DFT results

HSE06 predicts that NiSi (space group Pmmn) has a N(E) within ~0.4 eV of E_F of 0.204 states/eV per atom.
PET-OMAD-S (machine-learned potential) gives Sc₁₂Ga₂AlZn (space group Imm2) a Voigt–Reuss–Hill shear modulus of 38.42 GPa, a Young's modulus (Voigt–Reuss–Hill average) of 95.40 GPa, a largest normal-mode wavenumber at the simulation cell's Brillouin-zone center of 260.7 cm^-1, a ΔH_mix relative to Sc₆GaAl (P-6m2) and Sc₆GaZn (P-6m2) of 0.166 meV/atom, a Poisson's ratio (Voigt–Reuss–Hill average) of 0.241 and a longitudinal wave speed c_L in a polycrystal of 5.369 km s⁻¹.
r2SCAN gives the (100) facet of Ti₄NbGa₃ (space group I4/mmm) (slab thickness = 6.5 Å) a N(E) within ~0.2 eV of E_F of 1.012 states/eV per atom.
PET-OMAD-S (machine-learned potential) predicts that W₃SiO₈ (space group Immm) has an average volume per atom of 10.1 Å^3/atom.
BEEF-vdW gives the (010) surface of Ga3AlAs2Sb2 (space group Cm) (10.5 Å film) an ionisation energy of 4.98 eV.
PBEsol predicts that the (001) surface of CuTa2O6 (space group P-1) (17.8 Å film) (remark: not the ground state) has a largest atomic spin magnetic moment of 0.620 Bohr magnetons.
r2SCAN predicts that Sc₄AuSe₃ (space group P2/c) has a minimum distance between any two atoms of 2.719 Å.
PBEsol gives Ti₂RuFe₂IrZnGa (space group I2₁2₁2₁) a mean nearest-neighbour (NN) distance of zinc for a coordination number of 8 of 2.569 Å.
r2SCAN+rVV10 gives the (110) facet of Hf₂TaIr (space group P4/mmm) (slab thickness = 9.2 Å) a N(E) within ~0.2 eV of E_F of 0.772 states/eV per atom.
PET-OMat-S (machine-learned potential) predicts that ZrCu₂Ga (space group P6₃/mmc) (remark: without LO-TO splitting) has a highest Γ-point phonon frequency of 220 cm^-1.
HSE06+D3 predicts that SbS2 (space group C2/m) has an average interlayer spacing of 4.937 Å.
r2SCAN gives a lead-for-magnesium substitution in MgY₃O (space group R-3m) (1-in-7 replacement) a lattice parameter along the a axis of 6.821 Å, a lattice parameter c of 8.352 Å, an average distance from the impurity site to the 12 nearest atoms of 3.413 Å and a relative change in mean atomic volume of -0.760 %.